First-principles data

With PBEsol on r2SCAN geometries, we obtain for O on N's site (in the electrode's outer plane; nearest its centre are O at 0.0 Å, Ti at 2.0 Å and Ti at 2.2 Å) in a stack of metal-insulator-metal stack (amorphous HfO2, TiN(001) electrodes) (remark: atoms' shifts narrowly missed their lab check; one small model of the interface; the stack has a lower, rebuilt form) an initial-state Ti 2p binding-energy shift caused by the defect (one atom 2.0 Å from the defect's centre) of 0.20 eV, an initial-state Ti 2p binding-energy shift caused by the defect (mean over 3 atoms 2.2 Å from the defect's centre) of 0.04 eV, an initial-state Ti 2p binding-energy shift caused by the defect (one atom 2.3 Å from the defect's centre) of 0.02 eV, an initial-state N 1s binding-energy shift caused by the defect (mean over 5 atoms 2.9 Å from the defect's centre) of 0.05 eV, an initial-state O 1s binding-energy shift caused by the defect (one atom 2.9 Å from the defect's centre) of 0.07 eV and an initial-state O 1s binding-energy shift caused by the defect (mean over 2 atoms 3.0 Å from the defect's centre) of 0.07 eV.